DFT results

When BeGeP2 [I-42d] is calculated with DFT-r2SCAN, the net magnetic moment is 0.0 μB/atom.

When K2Zn2O3 [P2_1/c, #14] is calculated with DFT-r2SCAN, the net magnetic moment is 0.0 μB/atom.

We ran DFT-r2SCAN on AgMg3O4 [Pm-3m, #221] and found that its volume is 10 Å³/atom.

We ran DD-RSH-CAM with spin-orbit coupling on Ag2Ga2Se3S [C2] and found that its theoretical band gap is 2.2 eV.

When Al2SnO5 [Cmcm, #63] is calculated with PBE0, the net magnetic moment is 0.0 μB/atom.

When a TbCdSn2(211) slab [P4/mmm, #123] is calculated with DFT-r2SCAN, the surface energy is 0.7 J/m2.

When Li2PrGe2 [I4/mmm, #139] is calculated with DFT-r2SCAN (remark: 4f moments left out), the net magnetic moment is 0.0 μB/atom.

When Cu on Zn's site in ZnBe3Se4 [P-43m] is calculated with the study of a defect (r2SCAN, against HSE06's band edges, with one trapped carrier's self-interaction removed), the defect's formation energy in mid-gap, under the growth that favours it is -0.22 eV.

We ran DFT-r2SCAN on LiMgVO4 [Cmcm] and found that its density is 3.24 g/cm³, its energy above competing phases is -5 meV/atom and its cohesive energy is 5.50 eV/atom.

When RuIn3Al8Sb12 [P1, #1] is calculated with DFT-HSE06, the theoretical band gap is 0.6 eV.

We ran r2SCANh on Cu18Sc17VO36 [P-3m1] (remark: the magnetic order is undecided) and found that its largest atomic moment is 1.56 μB and its magnetisation is 0.03 T.

When Sr7Bi16HgO48 [P-31m, #162] is calculated with DFT-PBEsol, the density is 7.20 g/cm³ and the energy above competing phases is 42 meV/atom.